Calculated properties

Task: estimate the PBEsol on HSE06 geometries result for a defect pair of a substitutional F impurity at the C site and a substitutional vanadium impurity at the Si site in 4H-SiC in P6$_3$mc (4H polytype, charge +2, spin 1, on the hexagonal site of C and the quasi-cubic site of Si, about C1 symmetry, nucleus: Si with 4 C at 1.85 to 1.91 Å, 3.1 Å from the atom with the most spin, mean of 2 alike) (remark: the isotropic part lacks core polarization).
Answer: isotropic HFCC of ²⁹Si -17.2 MHz and anisotropic ²⁹Si hyperfine constant b (A∥ = a + 2b) -0.83 MHz

Q: What does PBEsol on HSE06 geometries give for a defect pair of Se on a lattice site and the F interstitial ($\mathrm{Se_{Si}}$–$\mathrm{F_{i}}$) in Si (charge 0, spin 1/2, about Cs symmetry, nucleus: Si with 1 F at 1.62 Å and 3 Si at 2.32 to 2.33 Å, 4.44 Å from the atom with the most spin) (remark: probably depends on the cell's size; sensitive to the k-mesh; the isotropic part lacks core polarization)?
A: The isotropic HFCC of ²⁹Si is -14.3 MHz and the anisotropic ²⁹Si hyperfine constant b (A∥ = a + 2b) is -1.25 MHz.